First-principles data

r2SCAN+rVV10 predicts that TiTa2S6 in P-31m has a theoretical density of 5.72 g/cm3, an energy relative to competing phases of 7 meV/atom, an energy of cohesion of 5.76 eV atom⁻¹ and a DOS at EF of 0.42 per eV per atom.